{"compound": "RbZnAs", "space_group": "P-6m2, no. 187", "method": "PET-OMat-S (machine-learned potential)", "volume [Å³/atom]": 29.6}